DFT results

[SevenNet-0 (machine-learned potential)] fluorite-type SrCl2 [Fm-3m]: B0 = 37 GPa [lab value: bulk modulus 34.3 GPa]
[PBE] Pb3S9Ti2Zr [No. 164]: average volume per atom = 24 Å^3/atom